Calculated properties

[r2SCAN meta-GGA] CaSn in Cmcm, orthorhombic: mean interband ε2 from 800 to 2500 nm = 7.7
[r2SCAN meta-GGA] BaMg9Ag2 in I41/amd, tetragonal: resistivity times mean free path along worst axis = 38.2 ×10⁻¹⁶ Ω m²